Simulation summary

Crystal & System & Functional & Shortest nonbonded distance from adsorbate Cl to surface C [Å] \\
\hline
atomic Cl adsorbed on graphite(0001) & surface coverage 0.77 /nm² & r²SCAN+rVV10 & 2.89 \\